DFT results

Formula, Symmetry, Method, Remark, Energy of formation [eV/atom]
BiSbTe3, "Pnma, no. 62", MACE-MPA-0 (machine-learned potential), doubtful: it relaxed to a cell whose proportions differ from the given one's by over 8%, -0.18
Pt2GeSi, P21/m, SCAN, doubtful: it includes the strain energy of another functional's geometry, -0.72
PbCd4S4Se, "I-4m2, no. 119", LDA, -, -0.56
Hf7NbC4, R3m, SevenNet-l3i5 (machine-learned potential), -, -0.72
Mg2Cu3O5, "Imm2, no. 44", GGA-PBEsol, -, -1.33
Pt3Pd4NiSi8, "Pm, no. 6", MACE-MPA-0 (machine-learned potential), -, -0.60
Sr2ZrSnO6, "Pmm2, no. 25", GGA-PBEsol, -, -2.85
TiTaO4, "P-4m2, no. 115", r²SCAN, -, -3.00
SrSn3, "Pm-3m, no. 221", GGA-PBE, -, -0.37
K2FeCoSe4, "C2, no. 5", GGA-PBE, -, -0.67
Co2FeCd, P4/mmm, MACE-MPA-0 (machine-learned potential), -, 0.13
Sc2CoRuO6, C2/m, optB88-vdW, doubtful: it includes the strain energy of another functional's geometry, -2.41